LaScN2 (C2/m, monoclinic) / r2SCAN meta-GGA / formation energy per atom -1.77 eV atom⁻¹
VMnNi2Sb2 (F-43m, cubic) / r2SCAN meta-GGA / formation energy per atom -0.32 eV atom⁻¹
Sr3Si2O7 (I4/mmm, tetragonal) / r2SCAN meta-GGA / formation energy per atom -3.04 eV atom⁻¹
Sr2YCoO5 (Pbcm) / r2SCAN+U / formation energy per atom -2.79 eV atom⁻¹
YCu5S4 (P2/m, monoclinic) / r2SCAN+rVV10 / formation energy per atom -0.75 eV atom⁻¹
CoSbO2(PO4) (P-1, triclinic) / r2SCAN+U+rVV10 / formation energy per atom -1.84 eV atom⁻¹
CoSc2VN4 (P21/c, monoclinic) / r2SCAN meta-GGA / formation energy per atom -1.34 eV atom⁻¹
Y5C3P (P21/m, monoclinic) / r2SCAN meta-GGA / formation energy per atom -0.74 eV atom⁻¹
MnO (manganous oxide) (Pa-3, cubic) / r2SCAN+U / formation energy per atom -1.87 eV atom⁻¹; vs lab value: MnO (manganosite, Fm-3m): formation enthalpy = -92 kcal/mol (298 K)
NiZrWN4 (P-1, triclinic) / r2SCAN meta-GGA / formation energy per atom -0.71 eV atom⁻¹
LaYMgO4 (P4122, tetragonal) / r2SCAN meta-GGA / formation energy per atom -3.27 eV atom⁻¹
CuCoO(AsO4) (P-1, triclinic) / r2SCAN+U+rVV10 / formation energy per atom -1.18 eV atom⁻¹
HgBeS2 (I-42d, tetragonal) / HSE06 hybrid DFT / formation energy per atom -0.68 eV atom⁻¹
Cu2MnTiO6 (P1) / r2SCAN+U / formation energy per atom -1.77 eV atom⁻¹
Sr2TeO5 (C2/c, monoclinic) / r2SCAN meta-GGA / formation energy per atom -2.28 eV atom⁻¹
Cr2SnTe5 (P3m1, trigonal) / r2SCAN+rVV10 / formation energy per atom -0.31 eV atom⁻¹
BiAsS3 (P21/c) / r2SCAN+rVV10 / formation energy per atom -0.30 eV atom⁻¹
Ca3NbO5 (P21/c, monoclinic) / r2SCAN meta-GGA / formation energy per atom -3.08 eV atom⁻¹
LaSnTaO6 (P312) / r2SCAN+rVV10 / formation energy per atom -2.95 eV atom⁻¹
Hf2S5 (P21/m, monoclinic) / r2SCAN+rVV10 / formation energy per atom -1.57 eV atom⁻¹
V5Mn2Zn3 (C2/m, monoclinic) / r2SCAN meta-GGA / formation energy per atom -0.04 eV atom⁻¹
Sc2MnAlBi (P-6m2, hexagonal) / r2SCAN+rVV10 / formation energy per atom -0.44 eV atom⁻¹
Sc3TiMnP5 (Pm, monoclinic) / r2SCAN+rVV10 / formation energy per atom -1.35 eV atom⁻¹
Mn3TiN3 (Cmc21, orthorhombic) / r2SCAN meta-GGA / formation energy per atom -0.86 eV atom⁻¹
ordered YFe2Sn0.5Ge1.5 (Amm2, orthorhombic) / r2SCAN meta-GGA / formation energy per atom -0.39 eV atom⁻¹
NaFe4Sb12 (P1) / r2SCAN meta-GGA / formation energy per atom 0.15 eV atom⁻¹
LiOsO3 (lithium osmate) (R-3, rhombohedral) / r2SCAN meta-GGA / formation energy per atom -1.45 eV atom⁻¹
Pt2Si3 (Pnma, orthorhombic) / r2SCAN meta-GGA / formation energy per atom -0.28 eV atom⁻¹
Zn2Sc2S5 (Cc, monoclinic) / r2SCAN+rVV10 / formation energy per atom -1.64 eV atom⁻¹
GaSi3N5 (Pm, monoclinic) / r2SCAN meta-GGA / formation energy per atom -1.07 eV atom⁻¹
RbBaNbO4 (Pnma, orthorhombic) / r2SCAN meta-GGA / formation energy per atom -2.88 eV atom⁻¹
Cu2SnPS4F (P-1) / r2SCAN+rVV10 / formation energy per atom -0.63 eV atom⁻¹